DFT results

Q: What does DFT (PBE) give for theta-Al2O3?
A: The electron effective mass is 0.37 electron masses.

Task: estimate the AM05 result for a free-standing 2D crystal of HfSn3S7Se.
Answer: electron affinity 5.83 eV